| Compound | Space group | System | Theory | Remark | Result |
|---|---|---|---|---|---|
| gas-phase dissociation PhOMe → C7H7O (SMILES [CH2]Oc1ccccc1) + H | - | parent molecule: anisole | r2SCAN-D4//ωB97X-D3(BJ) | not checked against measurements | D_0 3.93 eV |
| bare Mo(110) slab | - | Mo(CO)6 adsorbed on a full inhibitor layer of butanoic acid (bound by nPrCOOH → C4H7O* + O* + ½ H2; 3.9 per nm²), less one molecule per cell,, supercell area of 1.54 nm² | transition-state theory on optB88-vdW//r2SCAN+rVV10 | not checked against measurements; it binds more strongly between the inhibitors; rates may be too high at low temperature; with estimated vibrations | Arrhenius Ea for molecular desorption at 250 °C 0.83 eV; lg(k_des/s⁻¹), molecular desorption, T = 150 °C 10.6; lg(k_des/s⁻¹), molecular desorption, T = 250 °C 12.5 |
| amorphous InGaZnO4 | - | O atom (bonded to 1 In and 2 Ga; 3.44 Å from the defect) at an O vacancy holding one H (charge -1; as H on metal; the missing O was bonded to 1 In, 2 Ga and 1 Zn; nearest metals Zn at 1.8 Å, Ga at 2.2 Å, Ga at 2.4 Å, In at 2.5 Å and Ga at 2.9 Å) | r2SCAN meta-GGA | not checked against measurements; a learned potential made the glass; it may ionize in a larger cell; metals trap two of the electrons, and in HSE06 such forms are almost never as stable as charge +1; includes a lasting rearrangement of the glass; without the cell's charged background, about 0.2 eV higher per unit of positive charge; with the core hole its sign may differ | initial-state O 1s core-level shift (CLS) from the mean O binding energy in the defect-free film 0.08 eV; O 1s binding energy shift in the initial-state approximation, relative to the same atom without the defect -0.09 eV |
| Si(100)-p(2×2) (clean, buckled dimers) | - | surface Si atom (bonded to 3 Si, and to Cl of the adsorbate; 0.4 Å below the adsorbate-free surface's top heavy atom; one of 3 alike) beside reacted GaCl3 (split into Ga (on Si) and 3 × Cl (on Si)), adsorbed at a surface density of 0.85 × 10¹⁴ per cm² | r2SCAN ΔSCF on r2SCAN+rVV10 geometries | its lab check passed, but had no case like this; other products may be lower | EB(Si 2p3/2) (adsorbate-free surface E_vac = 0, calibrated to one experimental line) 105.13 eV; ΔBE(Si 2p3/2) vs. the substrate peak 0.88 eV; Si 2p3/2 CLS in the initial-state approximation, relative to the substrate peak 0.71 eV; relaxation contribution to the Si 2p3/2 chemical shift with respect to the substrate peak 0.17 eV |
| bare TiSi2(001) in the C54 phase | - | inhibitor layer of pyridine (bound by pyridine → C5H4N* + H*), supercell area of 1.57 nm² | rev-vdW-DF2//r2SCAN+rVV10 | r2SCAN+rVV10 missed its lab check on layers' densities and losses; the slab has a lower form | areal density at saturation (limit: no sites left, or further molecules bound more than 1.0 eV less strongly than the first) 3.8 molecules per nm² |
| formation of [Zr(NO2)(OH)3(H2O)2] and H2O from [Zr(OH)4(H2O)2] and HNO2 in aqueous solution | - | ligand, in any protonation state: nitrite | DLPNO-CCSD(T)/CBS//B3LYP-D4 plus ωB97M-V/SMD solvation with no outer waters | not checked against measurements, and ωB97M-V/SMD's mean absolute error on binding constants is 8.1 log units | log10 equilibrium constant (25 °C) 3.4 |
| Re(0001) whose terrace holds 8.6 F atoms per nm² | - | etch step *ReF3 + *F → ReF4(g) (the Re is an adatom, and takes F from the terrace), cell area 1.05 nm² | rev-vdW-DF2//r2SCAN+rVV10 | not checked against measurements; the open-shell product is less sure | overall barrier including desorption (largest rise from any state to a later one) 3.68 eV |
| Y on Mo's site in free-standing monolayer 2H-MoSe2 | - | - | HSE06 hybrid DFT | the spin is unsure; such sites, shapes and spins missed their lab check | total spin moment, charge state +1 2 Bohr magnetons; total spin moment, charge state 0 3 Bohr magnetons |
| a-Al2O3 with a surface OH coverage of 7.2 per nm² | - | tetrakis(dimethylamido)hafnium adsorbed on a full inhibitor layer of acetylacetone (enol) (bound by Hacac + OH* → C5H7O2* + H2O; 3.6 per nm²), less one molecule per cell,, supercell area of 1.11 nm² | ωB97M-V//r2SCAN+rVV10 | not checked against measurements; one patch of a glass that a learned potential made; the slab has a lower form | molecular adsorption energy (negative if bound) -0.97 eV |
| CH3CHNCH3_ads → CH3CNCH3_ads + H_ads on aluminum-terminated RuAl(100) | - | - | harmonic transition-state theory on r2SCAN+rVV10//rev-vdW-DF2 | the same calculation in rev-vdW-DF2 missed its lab check on barriers | log10 kf(200 °C) in s⁻¹ 9.5; log10 kf(300 °C) in s⁻¹ 10.2; log10 kf(400 °C) in s⁻¹ 10.7; 300 °C reverse rate constant per site at unit coverages, log10(k/s⁻¹) 8.7; log10 of the reactive uptake coefficient per gas-surface collision at T = 300 °C 0.0 |
| interstitial H near the interfaces of HfO2 on an interfacial SiO2 layer on Si(110) | - | 2.7 Å into the amorphous SiO2 from interface 4, the lower (110) face of Si against SiO2, bonded to 1 O at charge +1, bonded to 1 H at charge -1 | r2SCAN meta-GGA | one site in one model; the defect moves or rebonds away from this site; its depth differs with its charge; the same calculation in HSE06 missed its lab check | +1/-1 trap level above the silicon valence band edge 0.52 eV |
| a-TiO2 with a surface OH coverage of 4.1 per nm² | - | reaction O-H* + Hf(NMe2)4 → O-Hf(NMe2)3* + HNMe2 (Hf(NMe2)4 = tetrakis(dimethylamido)hafnium) at a full inhibitor layer of 3-hexyne (bound by hexyne + H* → C6H11*; 2.7 per nm²), less one molecule per cell,, lateral cell area 1.46 nm², under 10 Pa of gas | transition-state theory on r2SCAN+rVV10 | not checked against measurements; one patch of a glass that a learned potential made; the separated products may be too high; with estimated vibrations | Ea for desorption of the gaseous product (Arrhenius, 250 °C) 0.66 eV; log10 of the prefactor of desorption of the gaseous product in s⁻¹ at 250 °C 18.0; log10 k in s⁻¹ for the product desorption step at 250 °C 11.6 |
| adsorbate-free amorphous HfO2 | - | HfCl4 adsorbed, supercell area of 1.19 nm² | optB88-vdW//r2SCAN+rVV10 | not checked against measurements; one patch of a glass that a learned potential made; the adsorbed molecule has a nearly broken bond | molecular adsorption energy (negative if bound) -3.41 eV |
| wurtzite InN | P63mc | indium-site antimony (Sb_In), charge state +2, free-carrier scattering neglected, defect concentration 1 × 10²⁰ cm⁻³ | PBEsol (partly with r2SCAN force constants) + T-matrix and Boltzmann transport | the same calculation in r2SCAN missed its lab check on dopants that give free carriers; the defect's scattering is probably a little low; the host's gap nearly or wholly closes in this functional | defect contribution to the mean phonon scattering rate at 0.5 THz 0.0071 ns⁻¹; defect contribution to the mean phonon scattering rate at 1 THz 0.12 ns⁻¹; defect contribution to the mean phonon scattering rate at 1.5 THz 0.64 ns⁻¹; defect contribution to the mean phonon scattering rate at 2 THz 2.5 ns⁻¹; defect contribution to the mean phonon scattering rate at 3 THz 17 ns⁻¹; defect contribution to the mean phonon scattering rate at 4 THz 22 ns⁻¹ |
| gas-phase electron-impact dissociative ionization e + OsH4 → OsH3⁺ + H + 2e | - | - | PBE0-D3(BJ)//ωB97X-D3(BJ) | not checked against measurements | thermochemical threshold at 0 K 11.30 eV |
| gas-phase reaction HfF(OH)2⁻ → Hf(OH)2 + F⁻ | - | - | ωB97M-V//ωB97X-D3(BJ) | not checked against measurements | energy change on dissociation at 0 K 3.91 eV |
| Re–Hg pair (neutral atoms, isolated) | - | lowest-energy spin-unrestricted solution found | scalar-relativistic LDA | unlike r2SCAN's | net number of unpaired electrons at 0.7 Å 1; net number of unpaired electrons at 0.8 Å 1 |
| gas-phase oxidative addition Ru(acac)2(CO) + H2 → RuH2(acac)2(CO) | - | acac: acetylacetonate | ωB97M-V//ωB97X-D3(BJ) | this method missed its lab check on transition metals' reaction enthalpies; a species has a lower, rearranged form | molar reaction enthalpy ΔrH at T = 298 K 31.7 kJ mol⁻¹; Gibbs free energy of the products relative to the reactants at 100 °C and 1 bar 76.3 kJ mol⁻¹; Gibbs free energy of the products relative to the reactants at 200 °C and 1 bar 88.8 kJ mol⁻¹; Gibbs free energy of the products relative to the reactants at 300 °C and 1 bar 101.3 kJ mol⁻¹; Gibbs free energy of the products relative to the reactants at 400 °C and 1 bar 113.9 kJ mol⁻¹ |
| gaseous InMe(GeH3) | - | name: (germyl)(methyl)indium | ωB97M-V//ωB97X-D3(BJ) | not checked against measurements | adiabatic electron affinity EA_ad 1.77 eV |
| gas-phase dissociative electron attachment e⁻ + HfCp(NH2)2 → HfCp(NH2)⁻ + NH2 | - | - | B2GP-PLYP-D3(BJ)//ωB97X-D3(BJ) | not checked against measurements; spin-contaminated | thermochemical threshold at 0 K 4.19 eV |
| gaseous tetraethoxohafnium (Hf(OEt)4) | - | Hf atom (bonded to 4 O), in the isolated-molecule limit | HSE06 ΔSCF on r2SCAN+rVV10 geometries | its lab check passed, but lacked some of these elements; its calibration, in a metal, may not carry over; less sure for a transition metal in a compound | Hf 4f7/2 binding energy (referenced to the vacuum level, calibrated to one measured line) 21.37 eV |
| the Si vacancy on Si-terminated I4/mmm Pt2Si(001) | - | ideal cut, lowest-energy termination | r2SCAN + transition-state theory with r2SCAN vibrations | this method missed its lab check on pure metals' adatoms; this ideal face wouldn't be stable in equilibrium | common logarithm of the diffusion coefficient of the individual defect in cm²/s at 300 °C -13.8 |
| SiF4/MoSi2(110) (tetragonal phase, Mo/Si-terminated) | - | - | rev-vdW-DF2 | - | ZPE change on adsorption 0.01 eV; Bader net charge Q_ads -0.07 e; adsorption-induced work function change at a coverage of one adsorbate per 1.25 nm² -0.13 eV; highest harmonic wavenumber of the adsorbate 986 1/cm |
| α-In2Se3 homobilayer (both tetrahedrally coordinated sides at the outer surfaces) switching from AbBcA BaCcB to AbBcA CbAaC by interlayer sliding | - | -1% in-plane biaxial strain, sites labeled bottom to top, uppercase for anions and lowercase for cations | optB86b-vdW | the same calculation in r2SCAN+rVV10 missed its lab check; a layer's own planes slip at some shifts, so it may keep its form only by symmetry; sensitive to the choice of valence shells | FK-model width of a shear domain boundary 3.26 nm |